Computed values

HSE06 with spin-orbit coupling predicts that monoclinic TlAuTe3 (P2_1/m) has a theoretical bandgap of 0.48 eV.
r2SCAN gives monoclinic Ge2Te3 (C2/m) a ΔHf of -0.04 eV/atom.
r²SCANh predicts that trirutile Fe2TeO6 has a largest atom-resolved magnetic moment of 4.01 Bohr magnetons, a Js of 0.00 T and an energy advantage of parallel spin alignment over the best alternative arrangement of -86 meV per magnetic atom. Measurements on Fe2TeO6 (P42/mnm) find an ordered moment of 4.19 μB (for Fe, 4.2 K).
HSE06 predicts that trigonal Sr2TeF2 (P-3m1) has a theoretical smallest direct gap of 2.63 eV.
r2SCAN predicts that the (100) face of tetragonal Sc4GeS3 (I4/mmm) (remark: on (100), N next to Sc, H to Ge and Sc) has a r2SCAN activation energy for dissociation of adsorbed NH3 of 1.20 eV, an energy barrier for dissociating gaseous NH3 on the surface (r²SCAN) of 0.29 eV, an energy of dissociatively adsorbed NH3 with adjacent fragments, using the r²SCAN functional of -0.10 eV and a NH3 dissociation TS energy (r2SCAN) of 0.29 eV.
r²SCAN+rVV10 predicts that the (012) face of monoclinic Zr2CoP (P2_1/m) has a workfunction of 3.91 eV.
r2SCAN gives tetragonal AgCuHgGeS4 (I-4) a magnetic moment of 0.00 μB/atom.
r²SCAN+rVV10 predicts that monoclinic KV3O8 (P2_1/m) has a depth of the hole polaron level of 1.33 eV and an energy gain upon hole self-trapping of 0.528 eV.
r2SCAN predicts that rhombohedral perovskite LaNiO3 has an elongation of the Wulff shape of 1, a flatness of the minimum-surface-energy crystal shape of 1, a fractional area of the dominant set of symmetry-equivalent faces on the Wulff polyhedron of 45 %, a surface energy weighted by Wulff facet area fractions of 1.32 J m-2, a ΔEf (5 nm particle) of -2.369 eV/atom and a Wadell sphericity of the Wulff polyhedron of 0.93.
HSE06 predicts that K3InP2 (Ibam) has a magnetic moment of 0.00 μB/atom.
r2SCAN gives BaZnGeSe4 (Ama2) a rigidity modulus of 16 GPa and a modulus of elasticity of 40 GPa.
r2SCAN gives orthorhombic Tb2FeCo2 (Cmce) an incompressibility of 88 GPa.
r2SCAN predicts that a neutral oxygen vacancy (V_O) in α-MnMoO4 (C2/m) has a total magnetic moment difference (cell with one vacancy minus perfect cell) of 0.00 Bohr magnetons.
the study of a defect (r²SCAN, against HSE06's band edges) gives a rhodium interstitial (Rh_i) in cubic ordered Ge0.125Si0.875 (P-43m) a defect formation energy (DFE) with EF at the center of the band gap, under defect-favoring growth conditions of 2.87 eV and an interstitial formation energy at mid-gap (elemental reference) of 1.15 eV.
RPBE predicts that the (111) face of tetragonal CoGa3 (P4_2/mnm) has an Ead of H using RPBE of -0.21 eV, an Ead of S using RPBE of -1.238 eV and a RPBE adsorption energy difference E_ads(H) − E_ads(S) of 1.02 eV.
r2SCAN gives the (112) face of scheelite-type AgTcO4 a specific surface energy of 0.24 J m-2.
r²SCAN+rVV10 predicts that orthorhombic BeGeN2 (Pna2_1) has an incompressibility of 211 GPa.
the study of doping limits (r²SCAN+rVV10, against HSE06's band edges) gives tetragonal Cd2SiS4 (I-42m) an n-type Fermi-level limit below EC of 0.45 eV, an EF − EV at the p-type doping limit of 0.68 eV and a larger of the n-type and p-type doping limits of 0.68 eV.
r2SCAN predicts that rhombohedral CaAl2Sb2O7 (R32) has an incompressibility of 68 GPa.
r2SCAN predicts that Ni2Co3O8 (C2/m) has a largest atom-resolved magnetic moment of 1.60 Bohr magnetons, a Js of 0.00 T, a magnitude of the spin polarization at the Fermi level of 0.00 % and an energy advantage of parallel spin alignment over the best alternative arrangement of -5 meV per magnetic atom.
r²SCAN+rVV10 predicts that a neutral selenium vacancy (V_Se) in orthorhombic ordered Sn0.5Ge0.5Se (Pmc2_1) (Se-rich growth conditions) has a formation energy of 2.26 eV.
r²SCAN+rVV10 predicts that the (30-2) face of monoclinic La3Nd2Sn4 (P2_1/c) has a specific surface energy of 1.05 J m-2.
PBEsol predicts that cubic Zr6Pd7Al16 (Fm-3m) has a rigidity modulus of 85 GPa and a modulus of elasticity of 211 GPa.
r²SCAN+rVV10 predicts that a neutral Te vacancy in AuTeSe (P2/c) has a total magnetic moment difference (cell with one vacancy minus perfect cell) of 0.00 Bohr magnetons.
r²SCAN+rVV10 predicts that MgGeTeO6 (P42nm) has a rigidity modulus of 119 GPa and a modulus of elasticity of 298 GPa.
r2SCAN gives KLa4Se5 (C2/m) a ΔHf of -2.17 eV/atom.
r2SCAN gives triclinic BiAl7Si16O42(O2)3 (P1) a clamped-ion permittivity ε∞ computed with the r2SCAN functional of 2.54.
HSE06 predicts that monoclinic CuCdGaS3 (Cm) has a theoretical smallest direct gap of 1.42 eV and a bandgap calculated with spin–orbit coupling (SOC) of 1.42 eV.
r²SCAN+rVV10 predicts that BiTeSe3 (P21/m) has a crystal density of 6.12 g/cc, an E_compound − E_competing phases of 127 meV atom⁻¹, a cohesion energy of 2.73 eV/atom and a density of states at the Fermi level of 0.30 per eV per atom.
rev-vdW-DF2 gives trigonal ZrNb2Te6 (P-31m) a cell volume per atom of 27.3 Å3/atom.
r²SCANh gives tetragonal In2GeSe (I-42d) a theoretical smallest direct gap of 0.61 eV, a bandgap calculated with spin–orbit coupling (SOC) of 0.52 eV, a crystal density of 5.39 g/cc and an E_compound − E_competing phases of -7 meV atom⁻¹.
r2SCAN gives the (001) face of orthorhombic SrLaAgS3 (Pnma) a specific surface energy of 0.46 J m-2.